MoVTe4 (P-6m2), -4.5% uniaxial strain along [1-100] by r2SCAN meta-GGA -> net magnetic moment μ 0.17 μ_B/atom
Rb<sub>2</sub>MnCl<sub>5</sub>Br (I4mm, #107) by r2SCAN+rVV10 -> net magnetic moment μ 0.33 μ_B/atom